MoF5 (C2/c, #15) / DFT-LDA / calculated electronic band gap 0.0 eV
ordered GaP0.2As0.6Sb0.2 (R3m, #160) / r2SCAN+SOC / calculated electronic band gap 0.0 eV
CaBiAlO4 (C2/m, #12) / HSE06 hybrid DFT / calculated electronic band gap 4.9 eV
PtPd2 (Cmcm, #63) / r2SCAN+rVV10 / calculated electronic band gap 0.0 eV
Hf2TiGeC4 (P3m1, #156) / DFT (PBEsol) / calculated electronic band gap 0.8 eV
ordered GaP0.8Sb0.2 (R3m, #160), under an applied pressure of 6 GPa / HSE06 hybrid DFT / calculated electronic band gap 0.6 eV
SrCaAuSb (F-43m, #216), [100] axis strained uniaxially by +1.5% / GW (G0W0 from HSE06) / calculated electronic band gap 0.7 eV
Lu4NbV3Si4 (I-42m, #121) / DFT (PBEsol) / calculated electronic band gap 0.0 eV
PbZn3Se2STe (Cm, #8), using the CdZn3Se2STe cell parameters / TPSSh / calculated electronic band gap 1.0 eV
ordered LiTe0.75S0.25 (P1, #1) / DFT (PBEsol) / calculated electronic band gap 0.4 eV
Ba3Bi2 (P-3m1, #164), using the Sr3Bi2 cell parameters / r2SCAN meta-GGA / calculated electronic band gap 0.5 eV
Y2AuO2 (I4/mmm, #139) / OFR2 / calculated electronic band gap 0.0 eV
BaSrAuGe (R3m, #160), using the BaSrCuGe cell parameters / HSE06 hybrid DFT / calculated electronic band gap 0.0 eV
ordered Ga0.25Al0.75P0.25As0.75 (Amm2, #38), -1.5% isotropic strain within the (001) plane / HSE06 hybrid DFT / calculated electronic band gap 1.9 eV
Sc4HfTaCo6 (I4/mmm) / r2SCAN+rVV10 / calculated electronic band gap 0.0 eV
Sc2H2O2SeS (Pm, #6) / HSE06 hybrid DFT / calculated electronic band gap 2.7 eV
Rb2AsI5 (I4mm, #107) / DFT (PBEsol) / calculated electronic band gap 1.9 eV
Mg2BeHgZn2Te6 (C2) / DFT-LDA / calculated electronic band gap 1.2 eV
ZrSe2I2 (C2/m), +2% biaxial strain in the (001) plane, other dimensions held / HSE06+D3(BJ) / calculated electronic band gap 1.8 eV
Cu3AsSe3S (R3m), at 2 GPa / HSE06 hybrid DFT / calculated electronic band gap 0.0 eV
Ag2Pb2Se3 (C2/m, #12) / HSE06 hybrid DFT / calculated electronic band gap 0.9 eV
ordered In0.5Ga0.5Y2P3 (Cm, #8) / GW (G0W0 from r2SCAN) / calculated electronic band gap 0.5 eV
MgGa2O4 (R3m) / DFT-LDA / calculated electronic band gap 2.6 eV
RbNaMg2As2 (P4mm) / HSE06 hybrid DFT / calculated electronic band gap 1.5 eV
GeGa2O4 (Ama2, #40), +2% equibiaxial strain in (010), other strain components zero / DFT-LDA / calculated electronic band gap 3.1 eV
NaInSe2 (P-3m1, #164), -3% equibiaxial strain in (0001), other strain components zero / HISS / calculated electronic band gap 2.3 eV
SrSnSe2 (Cm, #8) / r2SCAN0 / calculated electronic band gap 1.6 eV
Cs2BiSbN2 (Cm) / TM / calculated electronic band gap 0.0 eV
S (Cmme, #67), under an applied pressure of 2 GPa / r2SCAN+D3(BJ) / calculated electronic band gap 1.0 eV; vs measured: S (orthorhombic, Fddd) at ambient pressure: band gap = 2.6 eV
CdB2SiO6 (R-3) / revPBE0 / calculated electronic band gap 6.8 eV
LaGa6AlN8 (P-42m) / HSE06 hybrid DFT / calculated electronic band gap 2.1 eV
NbVB4 (Pmmm, #47), superlattice period 1 + 1 / HSE06 hybrid DFT / calculated electronic band gap 0.0 eV